First-principles data

ordered MgTe0.5Se0.5 in P4/mmm, #123 by r2SCAN-L → mixing enthalpy with respect to Fm-3m MgSe and Fm-3m MgTe 54.51 meV/atom